Calculated properties

ordered Sn0.25Ge0.25Si0.5O2 (Cmm2, No. 35), under biaxial strain of -3% in the (001) plane / r²SCAN / maximum distance from O to its first-shell neighbors: 2.164 Å / ε⊥ (normal to the (001) plane): 1.937 %
ordered Sr0.5Ca0.5RuO3 (Amm2, No. 38), [001] axis strained uniaxially by +0.8% / GGA-PBEsol / maximum distance from O to its first-shell neighbors: 2.030 Å / mean transverse normal strain: -0.197 %
BaPbZr2O6 (Amm2, No. 38) / GGA-PBEsol / maximum distance from O to its first-shell neighbors: 2.357 Å
Ti2N2O (Cmc21, No. 36) / GGA-PBEsol / maximum distance from O to its first-shell neighbors: 1.810 Å
ordered PbTi0.5Hf0.5O3 (Amm2, No. 38), P = 6 GPa / GGA-PBEsol / maximum distance from O to its first-shell neighbors: 2.048 Å / relative change in volume ΔV/V0: -4.012 %
TiSiO4 (C2), -1% biaxial strain in the (001) plane / GGA-PBEsol / maximum distance from O to its first-shell neighbors: 1.802 Å / ε⊥ (normal to the (001) plane): -0.144 %
SrRuO3 (Pnma, No. 62), [001] axis strained uniaxially by -2% / GGA-PBEsol / maximum distance from O to its first-shell neighbors: 1.987 Å / mean transverse normal strain: 0.783 %
Si2CO6 (C2, No. 5), under biaxial strain of -1.5% in the (001) plane / LDA / maximum distance from O to its first-shell neighbors: 1.609 Å / ε⊥ (normal to the (001) plane): 0.892 %
CdSnSiGeO7 (P1, No. 1) / GGA-PBE / maximum distance from O to its first-shell neighbors: 1.784 Å
Mg4SnZnO6 (P2/m), at 2 GPa / GGA-PBEsol / maximum distance from O to its first-shell neighbors: 2.390 Å / relative change in volume ΔV/V0: -1.366 %
ordered Na0.5Li0.5TiO2 (C2/m, No. 12), under biaxial strain of +1% in the (001) plane / GGA-PBEsol / maximum distance from O to its first-shell neighbors: 2.286 Å / ε⊥ (normal to the (001) plane): -0.444 %
BaTiO3 (Amm2, No. 38), under biaxial strain of -1% in the (010) plane / GGA-PBEsol / maximum distance from O to its first-shell neighbors: 1.967 Å / ε⊥ (normal to the (010) plane): 0.442 %
Mn5SbO12 (C2/m), +3.6% biaxial strain in the (001) plane / PBE+D3(BJ) / maximum distance from O to its first-shell neighbors: 2.070 Å / ε⊥ (normal to the (001) plane): -3.288 %
ScPb2NbO6 (Amm2, No. 38) / r²SCAN / maximum distance from O to its first-shell neighbors: 2.385 Å
ordered Ge0.5Si0.5O2 (C2, No. 5), [100] axis strained uniaxially by +1.2% / GGA-PBE / maximum distance from O to its first-shell neighbors: 1.770 Å / mean transverse normal strain: -0.202 %
InGa2AlO6 (Cm), -0.75% biaxial strain in the (010) plane / GGA-PBEsol / maximum distance from O to its first-shell neighbors: 2.146 Å / ε⊥ (normal to the (010) plane): 0.456 %